Calculated properties

Within HSE06, the P_O defect in bixbyite In₂O₃ (charge +2, spin 1/2, about C1 symmetry, nucleus: In with 4 O at 2.07 to 2.17 Å and 1 P at 2.36 Å, 2.36 Å from the atom with the most spin) (remark: this charge is never the stable one; the isotropic part lacks core polarization) is found to have an indium-115 isotropic HFC constant of -96.4 MHz and an anisotropic ¹¹⁵In hyperfine interaction constant b (A∥ = a + 2b) of 4.79 MHz.